## amorphous HfO₂ bearing 6.7 OH groups per square nanometer, Si atom (in SiH2; bonded to 2 H, and to 2 O of the surface) of reacted SiH2 (turned into H3OSi (with OH from the slab, on O)), θ = 0.84 nm⁻²
r2SCAN ΔSCF on r2SCAN+rVV10 geometries results
remark: not checked against measurements; one small patch, and a learned potential made the glass; other products may be lower
initial-state part of the Si 2p3/2 shift (relative to Si bonded to 2 H in gaseous SiH2): -0.43 eV

## α-quartz germanium dioxide, nearest-neighbor F_O–Hf_Ge pair, charge 0, spin 1/2, about C1 symmetry, nucleus: F with 1 Hf at 1.97 Å, part of the defect, 2.41 Å from the atom with the most spin
hybrid DFT (HSE06) results
remark: this charge is never the stable one
net spin on the atom (in its Voronoi cell): 0.110 electrons
net s spin on the atom (in its PAW sphere): 0.005 electrons
net p spin on the atom (in its PAW sphere): 0.073 electrons